Computed values

Sn4As3 [R-3m], neutral As vacancy (site 1 of 2), 28-atom cell, Sn-rich / DFT-r2SCAN / ΔE_f 1.25 eV
Na5Ag3O4 [I4/mmm], V_Na^{0} defect (10-fold site), 24-atom cell / PBE+D3 (remark: doubtful: the moment doesn't fit the electron count, so bands are partly filled on this k-mesh) / total spin magnetic moment of the cell 0.678 Bohr magnetons / largest on-site spin moment 0.249 Bohr magnetons